{"compound": "sinoite (Si2N2O)", "system": "nitrogen–silicon divacancy (V_N–V_Si), ground-state configuration in each charge state", "method": "DD-r²SCAN", "remark": "the supercell may bias an open shell's anisotropy; not checked against measurements", "slope of the formation energy with tensile biaxial strain in the (001) plane (charge +1, Fermi level at the valence band top) [meV/%]": 10, "slope of the formation energy with tensile strain under uniaxial stress along [100] (charge +1, Fermi level at the valence band top) [meV/%]": 6}
{"compound": "alpha-quartz SiO2", "space_group": "P3221", "system": "P on Si's site, with the pure elements as reservoirs", "method": "r²SCAN with HSE06 band edges", "remark": "not checked against measurements", "formation energy with Fermi level in mid gap [eV]": 2.87, "most stable charge with Fermi level in mid gap [e]": 1}
{"compound": "monoclinic HfO2", "space_group": "P21/c", "system": "C on O's site next to Zr on Hf's site, charge +3, at a 3-fold site of O, C1 symmetry, local vibrational mode: the 2nd highest of 2, mainly a stretch of O-C", "method": "r²SCAN", "remark": "its lab check passed, but had no case like this", "harmonic wavenumber [cm-1]": 929, "harmonic wavenumber (¹³C in place of ¹²C at the defect's C) [cm-1]": 906, "harmonic wavenumber (¹⁸O in place of ¹⁶O at an O 1.41 Å from the defect's C) [cm-1]": 916}
{"compound": "substitutional N at the O site in a-InGaZnO with In:Ga:Zn = 1:4:1", "system": "at an O site with original bond lengths of 1.81 and 1.91 Å (Ga–O) and 2.12 Å (In–O)", "method": "HISS", "remark": "a learned potential made the glass; not checked against measurements, and a related check on crystals missed; one site in one model", "reaction energy of filling the O vacancy (negative if favourable) (from ½N2, charge 0 when empty and -1 when filled, Fermi level at the conduction band minimum) [eV]": -1.29, "reaction energy of filling the O vacancy (negative if favourable) (from ½N2, charge +2 when empty and -1 when filled, Fermi level at the conduction band minimum) [eV]": -0.97}